DFT results

At the transition-state theory on ωB97M-V//r2SCAN+rVV10 level, the reaction O-[C3H9Si]* + InMe3 → O-InMe2* + [C3H9Si]Me (InMe3 = trimethylindium) at a full inhibitor layer of (dimethylamino)trimethylsilane (bound by SiMe3(NMe2) + H* → SiC3H9* + C2H7N; 2.8 per nm²), less one molecule per cell, on OH-terminated amorphous SiO$_2$ (4.1 OH nm⁻²) (supercell area 1.45 nm², p$_{gas}$ = 10 Pa) (remark: not checked against measurements; one patch of a glass that a learned potential made; the slab has a lower form; with estimated vibrations) shows a log10(k/s⁻¹) from the adsorbed state at 250 °C of -8.0.
At the transition-state theory on rev-vdW-DF2//r2SCAN+rVV10 level, the reaction aniline → NHPh* + H* (by N-H scission, opening one of the surface's Si-N bonds) on (0001) surface of β-Si$_3$N$_4$ bearing 6.0 chlorine atoms and 6.0 NH groups per square nanometer (supercell area 1.50 nm², p$_{gas}$ = 10 Pa) (remark: this method missed its lab check on sticking probabilities; a higher saddle may lie on the way; with estimated vibrations) shows a log10(k/s⁻¹) from the adsorbed state at 250 °C of -15.2.